Calculated properties

crystal, space group, method, mean electron mass [m_e]
MnCs2Br5, P4/mmm, r2SCAN+U+rVV10, 7.70